Simulation summary

Q: What does binary-encounter-Bethe (BEB) theory on Hartree-Fock orbitals with an ωB97M-V threshold give for gaseous SO2F (name: fluorodioxosulfur) (remark: not checked against measurements)?
A: The maximum total electron-impact ionization cross section is 5.58 Å² and the energy of the electron-impact ionisation cross-section maximum is 108 eV.